Simulation summary

According to rev-vdW-DF2, solid C3H6NSb (SMILES [CH3][Sb]([CH3])[C]#N) (molecular crystal, space group C2/c, 4 formula units per primitive cell) has a mean Sb-C bond length of 2.205 Å, a shortest intermolecular Sb-N contact of 2.70 Å, a shortest intermolecular Sb-Sb contact of 3.75 Å and a shortest intermolecular Sb-C contact of 3.86 Å.